hybrid DFT (HSE06) run on HfO2 (Pca2_1), substitutional F impurity at the O site next to a substitutional Ti impurity at the Hf site (F(O)–Ti(Hf)), charge 0, spin 1/2, on the O site with 3 Hf at a mean 2.10 Å, about C1 symmetry, nucleus: Hf with 7 O at 2.04 to 2.23 Å, 3.33 Å from the atom with the most spin (remark: hardly checked against measurements for such a metal; the electron may be partly the host's own; the isotropic part lacks core polarization) finished: isotropic ¹⁷⁷Hf hyperfine coupling a = 10.5 MHz, axial ¹⁷⁷Hf hyperfine coupling b (A∥ = a + 2b) = -0.24 MHz